{"formula": "F-43m ZnSe(110) on P-4m2 AlInP2(112) [zincblende (110)], fit 2", "xc": "r2SCAN+rVV10", "reversible work per unit area to separate the interface into two free surfaces [J/m²]": 1.53, "d_min across the interface [Å]": 2.32, "interface dipole potential step [eV]": 0.05}
{"formula": "F solute in Ni at 700 K", "xc": "r2SCAN meta-GGA", "segregation free energy at grain boundaries (ΔF_seg) [eV]": -1.431, "E_seg at the most stable site [eV]": -1.416, "volume change per solute atom [Å3]": 3.301}
{"formula": "Ti₂Ga/AlN(000-1) contact", "xc": "r2SCAN with HSE06 band edges", "remark": "this method failed its lab check", "electron barrier height [eV]": 0.96, "hole barrier height [eV]": 4.65}
{"formula": "In0.8125Al0.1875P/In0.375Ga0.625As on GaAs(001)", "xc": "HSE06+SOC", "conduction-band edge of In₀.₃₇₅Ga₀.₆₂₅As above that of In₀.₈₁₂₅Al₀.₁₈₇₅P [eV]": -0.436, "valence-band edge of In₀.₈₁₂₅Al₀.₁₈₇₅P above that of In₀.₃₇₅Ga₀.₆₂₅As [eV]": -0.615, "calculated band gap E_g of In₀.₈₁₂₅Al₀.₁₈₇₅P [eV]": 1.874, "calculated band gap E_g of In₀.₃₇₅Ga₀.₆₂₅As [eV]": 0.823}